Simulation summary

With HSE, we obtain for lanthanum indate (LaInO₃) (P6₃/mmc) a calculated smallest direct gap of 3.977 eV.